Formula & Symmetry & Case & Functional & Remark & Result \\
\hline
CH$_{2}$CHCH adsorbed on the (100) facet of NiAl with Al as the terminating layer & - & - & rev-vdW-DF2 & - & net Bader charge on the adsorbate -2.56 e; work function change on adsorption (one adsorbate per 1.0 nm²) 0.12 eV; highest harmonic wavenumber of the adsorbate 2942 cm-1 \\
Nb_Mo defect at a depth of 4.6 Å in Mo/Si-terminated tetragonal MoSi$_{2}$(110) & - & - & rev-vdW-DF2 & - & height of Nb above the clean surface's top atoms -4.54 Å; displacement of Nb from the lattice site 0.02 Å; distance from Nb to the nearest Si 2.63 Å; Bader charge of Nb 0.70 e; largest displacement of a host atom 0.05 Å \\
monoclinic HfO2 & P21/c & Mg on Hf's site next to interstitial Li, charge 0, spin 1/2, about C1 symmetry, nucleus: Hf with 7 O at 2.08 to 2.25 Å, 2.25 Å from the atom with the most spin & PBEsol on HSE06 geometries & this charge is never the stable one & net spin on the atom (in its Voronoi cell) -0.008 electrons \\
H-terminated Ge(001)-(2×1) & - & reaction GeCl2(g) + H* → GeHCl2* (insertion in a surface bond) at a surface Ge atom, 2.56 nm² supercell & r2SCAN+rVV10 & not checked against measurements & activation barrier (from the adsorbed state) 1.19 eV; transition-state energy (relative to the separated reactants) 0.45 eV; reverse barrier 1.61 eV; overall barrier (largest rise from any state to a later one) 1.19 eV \\